With r2SCAN+rVV10, we obtain for a surface Zn atom (bonded to 2 F and O, and to N of the adsorbate; 0.2 Å below the adsorbate-free surface's top heavy atom) beside intact adsorbed aniline on fluorinated wurtzite ZnO(10-10) (F coverage 11.9 nm⁻²) (adsorbed at an areal density of 0.75/nm²) (remark: the surface is metastable, as it has a lower form; a bond of the surface opens) a shortest bond length Zn-F of 1.92 Å, a longest bond length Zn-F of 1.96 Å, a bond length Zn-O of 1.94 Å and a bond length Zn-N (to the adsorbate) of 2.03 Å.